K2SrP4O12 (I-4) / DFT-r2SCAN / B0 29 GPa
Sc2Ti2O7 (C2/m) / DFT-r2SCAN / B0 147 GPa
ordered Mg0.5Zn0.5Se (Pmn2_1) / r2SCAN+rVV10 / B0 58 GPa
SrAu3Si2 (Cmcm) / r2SCAN+rVV10 / B0 104 GPa
KNa3Al4Se6 (C2/m) / r2SCAN+rVV10 / B0 33 GPa
KPd4Se2 (Cmmm) / DFT-r2SCAN / B0 49 GPa
SrAg2In2 (Pnma) / DFT-r2SCAN / B0 53 GPa
Ca16RuSi7O32 (P1) / DFT-r2SCAN / B0 108 GPa
DyPd5Ge (P4/mmm) / DFT-r2SCAN / B0 150 GPa
CuAl31Bi16P16 (C2) / r2SCAN+rVV10 / B0 66 GPa
Na2Ni3O5 (C2/m) / r2SCAN+U+rVV10 / B0 142 GPa
K3O(NO2) (I4cm) / DFT-r2SCAN / B0 25 GPa